compound & symmetry & system & theory & remark & result \\
\hline
Zr$_{3}$Co$_{3}$SnBi$_{2}$ & I-4m2, tetragonal & - & r2SCAN & - & net magnetic moment μ 0.00 Bohr magnetons per atom \\
Si: the Si(001) surface with 1 Sb, 1 Si and 3 H added, structure b35f54 & - & - & PBEsol & - & E − E$_{initial}$ -2.05 eV \\
CaPtBe & I4$_{1}$md, tetragonal & - & r²SCAN+rVV10 & - & theoretical density 7.35 g/cm^3; energy relative to competing phases 75 meV per atom; cohesive energy 4.76 eV atom⁻¹; DOS at the Fermi level 0.45 per eV per atom \\
Mg$_{2}$IrH$_{7}$ & Fm-3m, cubic & - & r2SCAN & - & V/N 7.3 A^3/atom \\
Ra3Ac4O9 & R3 & - & r2SCAN & - & energy relative to competing phases 43 meV per atom \\
BaRh2B2 & I4/mmm & - & PBE & - & net magnetic moment μ 0.00 Bohr magnetons per atom \\
Ti3Pt & Pm-3n & (100) surface & r²SCAN+rVV10 & - & E$_{surf}$ 2.50 J/m^2 \\
YNi4Cd & F-43m & - & r2SCAN & the magnetic order is undecided & net magnetic moment μ 0.10 Bohr magnetons per atom \\
Tl$_{2}$Cu$_{2}$GeS$_{4}$ & Ccce, orthorhombic & (100) slab & r²SCAN+rVV10 & - & semilocal ionisation potential IP = E$_{vac}$ − E$_{V}$ 3.85 eV; electron affinity (semilocal DFT) 2.95 eV \\
CoTeI & Pmmn & - & r²SCAN+rVV10 & the magnetic order is undecided & maximum magnetic moment on an individual atom 0.54 μ_B; saturation magnetization 0.00 T; abs((N_↑ − N_↓)/(N_↑ + N_↓)) at E$_{F}$ 0.0 %; E(lowest non-FM order) − E(FM) -3 meV per magnetic atom \\
SrAl$_{6}$ & P4$_{2}$/mnm, tetragonal & - & r2SCAN & - & net magnetic moment μ 0.00 Bohr magnetons per atom \\
Sr$_{6}$Mg$_{7}$H$_{26}$ & C2/m, monoclinic & - & r2SCAN & - & calculated energy gap 3.49 eV \\